BiNiO6Sr2 in I4/m by r2SCAN+U => shear modulus 57.4 GPa, Young's modulus 150 GPa, Poisson ratio 0.31, density 6.94 g/cm³, hydrostatic bulk modulus 130 GPa, universal anisotropy index 0.35
ScNi2Al in Fm-3m by r²SCAN => states at the Fermi level 0.54 per eV per atom
AsPdS in P2_13 by r²SCAN => field gradient Vzz (As) 14.1 ×10²¹ V/m², field gradient's asymmetry (As) 0.00, quadrupole coupling size (As) 106 MHz, highest NQR line (As) 52.9 MHz, field gradient Vzz (S) 7.21 ×10²¹ V/m², field gradient's asymmetry (S) 0.00
FO4VZr in C2/m by r²SCAN => elastic constant (C46) 6.1 GPa